Compound; System; Theory; Remark; Result
one C atom on free-standing monolayer 1H-WSe2 with two Se vacancies, one in each face and as close as they can be; -; r2SCAN+rVV10; barely checked against measurements; BE at the most stable site (vs. gas-phase atom, positive if bound) 8.23 eV
gas-phase ligand exchange Mo((CH3)3CN)2(N(CH3)2)2 + AlH3 → MoH((CH3)3CN)2(N(CH3)2) + AlH2(N(CH3)2); -; ωB97M-V//ωB97X-D3(BJ) (ωB97X-V for some structures); -; "Eckart tunnelling correction κ for the highest-energy TS at 100 °C 1; Eckart tunnelling correction κ for the highest-energy TS at 200 °C 1; Eckart tunnelling correction κ for the highest-energy TS at 300 °C 1; Eckart tunnelling correction κ for the highest-energy TS at 400 °C 1"
antipolar orthorhombic (Pbca) ZrO2; clamped to the polar phase's (101) plane at 0% biaxial strain, in its own lowest orientation; r2SCAN+rVV10; not checked against measurements; "shortest cell edge in the pseudocubic setting 5.061 Å; intermediate pseudocubic lattice constant 5.080 Å; largest pseudocubic lattice parameter 5.254 Å"
second transition state for H2O cleaving the Si-Si bond of the Si model cluster Si(OH)3-SiH2F in water; "3 further explicit waters, in pure water, associative path; at this point: Si-Si breaks and H transfer"; ωB97M-V/SMD//B3LYP-D4; -; "WBI of the Si–Si bond to the leaving group 0.35; IAO-derived charge of the silicon center 1.80 e; IAO partial charge of the leaving silicon atom 0.34 e"